rhombohedral Ca3Al2S6 (calcium aluminum sulfide) (#146); DFT-HSE06; calculated energy band gap 3.31 eV
trigonal CaMgRh2Ge2 (calcium magnesium rhodium germanide) (#164); DFT-r2SCAN; ab-plane electron-phonon resistivity at 300 K 15.30 μΩ-cm; c-axis resistivity due to electron-phonon scattering at 300 K 57.76 μΩ-cm; electron-phonon coupling parameter 0.441; mean free path le of conduction electrons at 300 K 7.233 nm
tetragonal La6MnZnN2 (lanthanum manganese zinc nitride) (#139), +1.2% biaxial strain in the (110) plane; PBEsol+DMFT; highest long-lived on-site d-electron moment in the paramagnetic (PM) phase 3.717 μB; largest instantaneous d-shell magnetic moment 3.815 μB
orthorhombic ordered Sc0.5Al0.5N (#26), -0.75% uniaxial strain along [010]; TM; volume per atom 12.0 Å^3/atom
PdSnSb (F-43m); DFT-PBEsol; volume per atom 22.9 Å^3/atom
cubic intermetallic Na2Rh (#225); SCAN; net magnetic moment μ 0.35 μB per atom
LaScAu2O6 (P2/m); DFT-PBEsol; Hill-averaged shear modulus GH 31.24 GPa; Hill-averaged Young's modulus 85.66 GPa; Poisson's ratio (Hill) 0.371; polycrystalline P-wave velocity 4.405 km/s; transverse wave speed cT in a polycrystalline solid 1.994 km/s; θD from elastic constants 276.1 K
tetragonal intermetallic RuPt (#123), +5.4% shear strain between [100] and [001]; MACE-MPA-0 (machine-learned potential); lowest optical phonon frequency at Γ (imaginary shown as negative) 113.0 cm⁻¹
orthorhombic Mg3SnSe4 (magnesium tin selenide) (#65); DFT-r2SCAN; θD from elastic constants 329.1 K
Pt2Cu5Ag (I4/mmm); HSE12; D(E) averaged from about 0.4 eV below to about 0.4 eV above EF 0.210 states/eV per atom
tetragonal HfVGe (hafnium vanadium germanide) (#129); AM05; D(E) averaged from about 0.4 eV below to about 0.4 eV above EF 0.465 states/eV per atom
trigonal TiZrSeTe3 (#156); HISS; calculated smallest direct gap 1.326 eV
tetragonal NbGeP (#129); revTPSS; D(E) averaged from about 0.2 eV below to about 0.2 eV above EF 0.278 states/eV per atom
Al6PAs5 (P-4m2); DFT-PBEsol; volume per atom 22.4 Å^3/atom
tetragonal ordered InAs0.6Sb0.4 (#119); DFT-r2SCAN; lattice parameter along the a axis 4.456 Å; lattice parameter c 31.32 Å; calculated density 5.567 g/cm³; average nearest-neighbor distance 2.711 Å
Ge4PbC3 (P3m1); DFT (LDA) (remark: without LO-TO splitting); ω_max(Γ) 860 cm⁻¹
rhombohedral ZnScSe2 (zinc scandium selenide) (#166), on the lattice of MgScSe2; HISS; calculated energy band gap 0.00 eV
SnHfO3 (R3m); DFT-PBEsol; orientationally averaged refractive index in the long-wavelength limit 2.413; ne − no -0.086
tetragonal CsSrH2F (#123), at 1.5 GPa; DFT-PBEsol; static k value 17.9
cubic intermetallic Zr3Ag (#223); DFT-r2SCAN; calculated density 7.417 g/cm³; average nearest-neighbor distance 2.856 Å; lattice parameter along the a axis 5.549 Å; ⟨dNN⟩ (Ag site, 12-fold coordination) 3.102 Å
orthorhombic MoVB4 (molybdenum vanadium boride) (#71); r2SCAN+SOC; calculated energy band gap 0.00 eV
Pb2CdSnSe4 (R-3m); DFT-PBEsol; lowest optical phonon frequency at Γ (imaginary shown as negative) 41.43 cm⁻¹
TlBiSe2 (R3m); DFT (LDA); volume per atom 28.0 Å^3/atom
Nb4Co3Ir (I4/mmm); PET-MAD-S 1.6 (machine-learned potential); lowest optical phonon frequency at Γ (imaginary shown as negative) 60.36 cm⁻¹